DFT (r2SCAN) run on Sn₂SiC [No. 25], using the Ge₂SiC cell parameters finished: theoretical band gap = 0.00 eV